First-principles data

Au2HfAl (Fm-3m) was studied in PBEsol, where its atomic volume equals 17.5 Å³ per atom.